crystal, symmetry, functional, ΔE_f [eV atom⁻¹]
LiCoFeO3, "C2/c, monoclinic", r2SCAN+U, -1.70
MgAlPSe, Pmn21, r2SCANh, -1.06